DFT results

Compound, Symmetry, System, Method, Remark, Result
cassiterite (SnO2), -, -, r2SCAN+rVV10 with PBEsol's Born charges and ε∞, this method missed its lab check, static permittivity (at 0 K) 11.6
AlMe2Cl adsorbed on amorphous HfO2 with 6.7 F per nm², -, "coverage 0.84 × 10¹⁴ cm⁻², molecular state", r2SCAN+rVV10, "not checked against measurements; one small patch, and a learned potential made the glass; the surface is metastable, as it has a lower form", adsorption energy (against half a free [AlMe2Cl]2 molecule) -1.31 eV
AlMo3, "Pm-3n, no. 223", "freestanding 0.43 nm (100) film, 3 atomic planes, Al/Mo termination top and bottom", PBEsol + non-self-consistent spin-orbit coupling on rescaled r2SCAN geometries, functionals differ widely on its moments, density of states at the Fermi level 1.24 states/(eV atom)
thermal ALD of ruthenium on Ru(0001) with RuCp(CO)2Et as the precursor and H2O as the co-reactant, -, "doses: 10 Pa for 2 s then 100 Pa for 10 s, with 5 s purges", a mean-field microkinetic model on optB88-vdW//rev-vdW-DF2 (worse than guessing on published processes), "this model missed its lab check; the model has no sink for the precursor's carbon, so any that stays limits growth; no growth of Ru, with solid C favoured; that may be false, as this functional puts deposition too far uphill", net Ru growth per cycle (100 °C) 0.00 atoms/nm²; net Ru growth per cycle (200 °C) 0.00 atoms/nm²
polar orthorhombic (Pca21) ZrO2 with Dy on 6.25% of the cation sites and compensating vacancies on 1.56% of the O sites, -, "0 GPa, Zr30Dy2O63 quasirandom supercell, single configuration, single domain, 1-axis on the long axis, 3-axis on the polarization vector as defined from cubic fluorite", DFT-HSE06, not checked against measurements, elastic constant C11 333 GPa; elastic constant C22 386 GPa; elastic constant C33 385 GPa; elastic constant C23 128 GPa; elastic constant C13 101 GPa; elastic constant C12 132 GPa
isolated system of one neutral nitrogen atom and one neutral zinc atom, -, "unrestricted formalism, lowest electronic state obtained", scalar-relativistic r2SCAN, -, expectation value of S² (0.125 Å apart) 0.75; expectation value of S² (0.15 Å apart) 0.75; expectation value of S² (0.2 Å apart) 0.75; expectation value of S² (0.25 Å apart) 0.76; expectation value of S² (0.3 Å apart) 0.76; expectation value of S² (0.35 Å apart) 0.76
reaction SnCl4(OH2)(g) + e⁻ → SnCl4(g) + H2O⁺(g) + 2e⁻, -, -, B2GP-PLYP-D3(BJ)//ωB97X-D3(BJ), not checked against measurements, thermochemical threshold energy at 0 K 12.73 eV
polar orthorhombic (Pca21) HfO2 with Ti on 6.25% of the cation sites, -, "(111) film at 0% biaxial strain, one quasi-random Hf30Ti2O64 cell, uniform polarization reversal with the polar and spacer layers swapping roles", DFT-r2SCAN, not checked against measurements, "switching barrier 49.0 meV per formula unit; energy of the reversed state relative to the start, with the dopants left in place 0.0 meV per formula unit; spontaneous polarization (half the charge switched along c) 51.3 μC/cm²"